DFT results

galena (PbS), O-on-S substitution (OS) by DD-RSH-CAM (remark: this method missed its lab check) => only stable charge state 0.00 e
4H-SiC, Mg-on-Si substitution next to antisite C on the Si sublattice (MgSi–CSi), 4H polytype, charge -1, spin 1/2, on the quasi-cubic site of Si and the quasi-cubic site of Si, about C1 symmetry, nucleus: C with 1 C at 1.57 Å, 2 Si at 1.92 to 1.93 Å and 1 Mg at 2.26 Å, with the most spin by HSE06 => A(¹³C) principal value (smallest in magnitude) 13.4 MHz, middle principal component of the carbon-13 HFC tensor (ordered by magnitude) 14.9 MHz, largest-magnitude principal value of the ¹³C hyperfine tensor 189 MHz, core contribution to A_iso(¹³C) -67.9 MHz
Re(0001) with 3.8 O per nm² on its terrace, etch step *ReO2 + *O → ReO3(g) (the Re is an adatom, and takes O from the terrace), 1.05 nm² cell by RPBE//r2SCAN+rVV10 (remark: not checked against measurements; a higher saddle may lie on the way) => E_act 1.02 eV, backward barrier from the adsorbed product state 0.58 eV
W2N (I4_1/amd, no. 141), freestanding 0.57-nm-diameter nanowire oriented along the [100] direction, wire stoichiometry W6N3, 9 atoms in the 1D unit cell, temperature 300 K, axial current flow by r2SCAN (remark: not checked against measurements; partly reconstructed from the ideal cut; magnetic here, unlike the bulk, perhaps spuriously; gapped, so only thermal carriers conduct and the value is very unsure) => ballistic conductance 0.0993 G₀, ballistic conductance per unit area 0.0304 ×10¹⁵ S/m², specific ballistic conductance (G/A) divided by its bulk value 0.0346, relative conductivity σ/σ_bulk (constant-τ approximation, same τ for both) 0.0158
In substituted at the Zr position in non-crystalline Cu50Zr50, arithmetic mean over sites by PBEsol on r2SCAN geometries (remark: the same calculation in r2SCAN missed its lab check; a learned potential made the glass; only 1 site gave a value; sites were chosen for an easy hop of the host's atom) => vacancy-hop activation energy relative to Zr self-diffusion (migration barrier difference minus binding energy) 0.26 eV
InGaZnO4 (P2/m, no. 10), interstitial F next to a Mg-on-Zn substitution (F_i–Mg_Zn), ordered cations, spin moment of 2 μB in the +1 charge state and 1 μB in the 0 charge state, with the 0 state in a metastable geometry by r2SCAN (remark: the same atoms are lower as another defect; the spin is unsure; one charge would lose its carrier to a band; such energies were too low in their lab check) => vertical emission energy for radiative electron capture at charge state +1 1.57 eV, vertical photoionisation energy for hole release from charge state +1 0.22 eV
reactant complex of the gas-phase ligand exchange B(CH3)3 + Si(CH3)3(N(CH3)2) → B(CH3)2(N(CH3)2) + Si(CH3)4, singlet state by ωB97X-D3(BJ) => entropy minus the summed entropies of the isolated reactants, all at 1 bar and 298 K -233.4 J/(mol K), sum of Hirshfeld charges on the atoms of the first reactant -0.37 e
zinc-blende SiGe (F-43m), P on Ge's site next to a vacancy of Si, an ordered alloy, net spin 0 μB at charge +1 and 1 μB at charge 0 by HISS (remark: such values missed their lab check) => reorganisation energy λ for q = +1, starting at the q = 0 equilibrium geometry 0.17 eV, Huang–Rhys factor on the q = +1 potential energy surface, starting from the q = 0 structure 13, effective phonon frequency ħΩ for charge state +1 in the +1/0 configuration coordinate diagram 13 meV, reorganisation energy λ for q = 0, starting at the q = +1 equilibrium geometry 0.14 eV, Huang–Rhys factor on the q = 0 potential energy surface, starting from the q = +1 structure 10, effective phonon frequency ħΩ for charge state 0 in the +1/0 configuration coordinate diagram 13 meV